Substitutional Sc (ScNb) in Nb (niobium) was studied in RPBE (remark: the same calculation in PBEsol missed its lab check), where its V_rel equals 4.3 Å^3, its formation energy sensitivity to equibiaxial tensile strain in the (110) plane, ∂E_form/∂ε equals -23 meV/% and its dE_f/dε (uniaxial stress ∥ [100], tensile ε > 0) equals -13 meV/%.
Within r2SCAN+rVV10, the reaction Ga-O-H* + SiH3(NiPr2) → Ga-O-SiH3* + HNiPr2 (next cycle's ligand exchange; following O-H* + GaMe3 → O-GaMe2* + CH4 and then O-GaMe2* + H2O → O-GaMe(OH)* + CH4 and then O-GaMe(OH)* + H2O → O-Ga(OH)2* + CH4; the grafted Ga is bonded to one O and one OH of the surface) on α-cristobalite SiO2(101) with 4.9 single silanols per nm² (1.63 nm² cell) (remark: the reference surface relaxed to a lower form; the starting fragment isn't quite the equation's) is found to have a highest occupied level of the slab relative to the vacuum level before the reaction of -7.65 eV, a position of the initial slab's lowest empty electronic state relative to E_vac of -1.60 eV, a slab HOMO energy vs. vacuum after reaction (any gas-phase product removed) of -7.40 eV and a position of the reacted slab's lowest empty electronic state relative to E_vac after release of any product gas of -1.73 eV.
The As-Fe pair (AsN–FeGa) in GaN (gallium nitride) (charge +2, spin 5/2, about Cs symmetry, nucleus: Ga with 4 N at 1.93 to 1.96 Å, 3.27 Å from the atom with the most spin, mean of 4 alike) was studied in DD-PBE0 on HSE06 geometries (remark: a state with opposed spins is lower; not HSE06's ground state; the isotropic part lacks core polarization), where its isotropic hf interaction constant a of ⁶⁹Ga equals 8.92 MHz and its b(⁶⁹Ga) (axial hf term, A∥ = a + 2b) equals 1.32 MHz.
Within RPBE//r2SCAN+rVV10, the reaction AlH2* + F* + H2(g) → AlH3* + HF(g) at a top Al atom (originally bonded to 6 F) on 6-fold site of α-AlF₃(01-12) (surface area of 1.92 nm² per cell) (remark: not checked against measurements) is found to have a ΔE_uptake of the ligand of 1.83 eV.
Vacancy-mediated Pt diffusion in hexagonal TaN (tantalum nitride) in P-62m (substitutional on the Ta site, paired with V_Ta) was studied in RPBE on r2SCAN geometries (remark: not checked against measurements; may not be converged with the cell's size), where its vacancy–solute binding energy, positive for attraction equals -0.02 eV.
Within HSE06 on r2SCAN+rVV10 geometries, cubic (B1) Al₀.₆₇Sc₀.₃₃N with 4.17% cation-site Hf and 4.17% anion-site C substitution (zero stress, one Al₃₀Sc₁₆Hf₂C₂N₄₆ special quasirandom structure (SQS)) (remark: this method missed its lab check) is found to have a calculated electronic band gap (counting any defect levels) of 2.05 eV.
the gas-phase abstraction Ir(EtCp)(CO)2 + H → Ir(cyclo[C(CHCH3)CHCHCHCH])(CO)2 + H2 was studied in transition-state theory with Eckart tunneling on PW6B95-D3(BJ)//ωB97X-D3(BJ) (remark: not checked against measurements), where its decadic logarithm of the reaction rate constant in cm³ per molecule per second at 100 °C in the high-pressure limit equals -13.0, its decadic logarithm of the reaction rate constant in cm³ per molecule per second at 200 °C in the high-pressure limit equals -12.6, its decadic logarithm of the reaction rate constant in cm³ per molecule per second at 300 °C in the high-pressure limit equals -12.3 and its decadic logarithm of the reaction rate constant in cm³ per molecule per second at 400 °C in the high-pressure limit equals -12.0.
The B-B pair (BC–BSi) in 3C-silicon carbide (3C polytype, charge -1, spin 1/2, about C3v symmetry, nucleus: Si with 3 C at 1.89 to 1.92 Å and 1 B at 1.93 Å, 1.93 Å from the atom with the most spin, mean of 3 alike) was studied in DD-PBE0 on HSE06 geometries, where its Voronoi spin population of the atom equals 0.013 electrons.